Within r2SCAN+U, orthorhombic gadolinium molybdenum oxide (Gd3MoO7) (space group Pnma, orthorhombic) is found to have a molybdenum electric field gradient (Vzz) of 7.25 ×10²¹ V/m², a Mo-site field-gradient asymmetry parameter of 0.59, an abs(CQ) for Mo of 3.86 MHz and a highest Mo NQR frequency of 1.09 MHz.